[r2SCAN] CrCoIr₆ (P6̄m2): imaginary dielectric function ε2 (interband only) at 0.5 eV = 91, imaginary dielectric function ε2 (interband only) at 0.75 eV = 55, imaginary dielectric function ε2 (interband only) at 1 eV = 44, imaginary dielectric function ε2 (interband only) at 1.25 eV = 46, imaginary dielectric function ε2 (interband only) at 1.5 eV = 43, imaginary dielectric function ε2 (interband only) at 2 eV = 42
[r2SCAN] Y3Au4Si4 (Immm): imaginary dielectric function ε2 (interband only) at 0.5 eV = 47, imaginary dielectric function ε2 (interband only) at 0.75 eV = 41, imaginary dielectric function ε2 (interband only) at 1 eV = 26, imaginary dielectric function ε2 (interband only) at 1.25 eV = 24, imaginary dielectric function ε2 (interband only) at 1.5 eV = 17, imaginary dielectric function ε2 (interband only) at 2 eV = 10
[r2SCAN] Sc3Hf4N8 (C2/m): imaginary dielectric function ε2 (interband only) at 3 eV = 5.9, imaginary dielectric function ε2 (interband only) at 5 eV = 4.6
[r2SCAN] Zr2Mo3Ir (P63/mmc): imaginary dielectric function ε2 (interband only) at 3 eV = 23, imaginary dielectric function ε2 (interband only) at 5 eV = 14
[r2SCAN] Sc₄SnC₂Bi (P6̄m2): imaginary dielectric function ε2 (interband only) at 3 eV = 10, imaginary dielectric function ε2 (interband only) at 5 eV = 8.8
[r²SCAN+rVV10] Ba₂CaIn₂Bi₄ (C2/m): imaginary dielectric function ε2 (interband only) at 0.5 eV = 6.4, imaginary dielectric function ε2 (interband only) at 0.75 eV = 7.9, imaginary dielectric function ε2 (interband only) at 1 eV = 7.7, imaginary dielectric function ε2 (interband only) at 1.25 eV = 10, imaginary dielectric function ε2 (interband only) at 1.5 eV = 11, imaginary dielectric function ε2 (interband only) at 2 eV = 14
[r2SCAN] Y2Pt4GaSn3 (P-4m2): imaginary dielectric function ε2 (interband only) at 3 eV = 10, imaginary dielectric function ε2 (interband only) at 5 eV = 7.0
[r2SCAN] LaRu₂GeAs (I4mm): imaginary dielectric function ε2 (interband only) at 0.5 eV = 17, imaginary dielectric function ε2 (interband only) at 0.75 eV = 23, imaginary dielectric function ε2 (interband only) at 1 eV = 19, imaginary dielectric function ε2 (interband only) at 1.25 eV = 13, imaginary dielectric function ε2 (interband only) at 1.5 eV = 13, imaginary dielectric function ε2 (interband only) at 2 eV = 16
[r2SCAN] Ca3Mg9Rh2 (Immm): imaginary dielectric function ε2 (interband only) at 3 eV = 5.3, imaginary dielectric function ε2 (interband only) at 5 eV = 3.1
[r2SCAN] CaPt3As (I4mm): imaginary dielectric function ε2 (interband only) at 0.5 eV = 68, imaginary dielectric function ε2 (interband only) at 0.75 eV = 41, imaginary dielectric function ε2 (interband only) at 1 eV = 24, imaginary dielectric function ε2 (interband only) at 1.25 eV = 26, imaginary dielectric function ε2 (interband only) at 1.5 eV = 29, imaginary dielectric function ε2 (interband only) at 2 eV = 19
[r2SCAN] Zr₄Bi₂Sb (I4̄2d): imaginary dielectric function ε2 (interband only) at 0.5 eV = 77, imaginary dielectric function ε2 (interband only) at 0.75 eV = 48, imaginary dielectric function ε2 (interband only) at 1 eV = 27, imaginary dielectric function ε2 (interband only) at 1.25 eV = 23, imaginary dielectric function ε2 (interband only) at 1.5 eV = 20, imaginary dielectric function ε2 (interband only) at 2 eV = 13
[r2SCAN] SrMgAu₂Si (I4̄m2): imaginary dielectric function ε2 (interband only) at 3 eV = 8.2, imaginary dielectric function ε2 (interband only) at 5 eV = 5.1
[r2SCAN] Cu₂Ag₃In₄ (C2/m): imaginary dielectric function ε2 (interband only) at 3 eV = 8.6, imaginary dielectric function ε2 (interband only) at 5 eV = 3.1
[r2SCAN] Ca₂Ag₅Al₅ (Pmmm): imaginary dielectric function ε2 (interband only) at 0.5 eV = 90, imaginary dielectric function ε2 (interband only) at 0.75 eV = 44, imaginary dielectric function ε2 (interband only) at 1 eV = 22, imaginary dielectric function ε2 (interband only) at 1.25 eV = 14, imaginary dielectric function ε2 (interband only) at 1.5 eV = 15, imaginary dielectric function ε2 (interband only) at 2 eV = 19
[r2SCAN] Sr2YPt4Ga3 (P-4m2): imaginary dielectric function ε2 (interband only) at 0.5 eV = 56, imaginary dielectric function ε2 (interband only) at 0.75 eV = 47, imaginary dielectric function ε2 (interband only) at 1 eV = 29, imaginary dielectric function ε2 (interband only) at 1.25 eV = 23, imaginary dielectric function ε2 (interband only) at 1.5 eV = 21, imaginary dielectric function ε2 (interband only) at 2 eV = 10
[r2SCAN] BaIr₆Ga₁₂ (R3̄m): imaginary dielectric function ε2 (interband only) at 3 eV = 13, imaginary dielectric function ε2 (interband only) at 5 eV = 11